optB88-vdW//rev-vdW-DF2 run on CH3NH2(a) → CH3(a) + NH2(a), IrAl(110), Al/Ir termination (remark: not checked against measurements) finished: reaction energy at infinite separation of the adsorbed species = -0.05 eV